MACE-MPA-0 (machine-learned potential) run on CaAg2GeO4 (I-42m) finished: GH = 11.38 GPa, E_VRH = 32.37 GPa, elastic stiffness c11 = 91.07 GPa, elastic stiffness c12 = 64.74 GPa, elastic stiffness c13 = 59.05 GPa, elastic stiffness c33 = 80.78 GPa